We ran HSE06-D3(BJ)//r2SCAN+rVV10 on the reaction O-BCl2* + H2 → O-BHCl* + HCl (co-reactant's ligand exchange; following O-H* + BCl3 → O-BCl2* + HCl; the grafted B is bonded to one O of the surface) on α-cristobalite SiO₂(101) slab with 4.9 single Si–OH groups per square nanometer of surface (1.63 nm² cell) and found that its vacuum-aligned lowest empty level of the slab after reaction and purge of any gaseous product is -1.43 eV.
When the reaction Si-H* + SiH3(NiPr2) → Si-NiPr2* + SiH4 (ligand's swap with surface hydrogen) on Si(100)-(2×1), with one H on each dimer atom (1.18 nm² cell) is calculated with r2SCAN+rVV10 (remark: its k-points omit Γ, so the gap may be too wide), the vacuum-aligned lowest empty level of the slab after reaction and purge of any gaseous product is -3.06 eV.
We ran HSE06-D3(BJ)//r2SCAN+rVV10 on the reaction AsH2C(CH3)3(g) + CH3* → AsHC(CH3)3* + CH4(g) (exchange with a surface group; the molecule's H atom bonds to the surface group's C atom, and the rest of the molecule stays on the surface) at a surface Ga atom on otherwise clean GaP(001)(2×4) terminated by heterodimers (a neighbouring P bears H, 2.36 nm² cell) (remark: its k-points omit Γ, so the gap may be too wide) and found that its vacuum-aligned lowest empty level of the slab after reaction and purge of any gaseous product is -3.13 eV.
We ran HSE06-D3(BJ)//r2SCAN+rVV10 on the etch step (*N)2(*NH)SiH + HF(g) + H2O(g) → (*N)2SiHF···*NH2 + H2O(g) (HF adding across the Si-N back bond (to *NH), with H2O as the proton's relay) on Si-H/NH-terminated β-Si₃N₄(0001) at 6.0 and 6.0 nm⁻² respectively (1.50 nm² cell) and found that its lowest unoccupied eigenvalue of the reacted slab, referenced to the vacuum level, with no gas-phase products present is -1.07 eV.